DFT results

Crystal	Symmetry	System	Method	Volume per atom [Å^3/atom]
SnBaO2S	P4/mmm, no. 123	external pressure of 3 GPa	PET-OMat-S (machine-learned potential)	18.0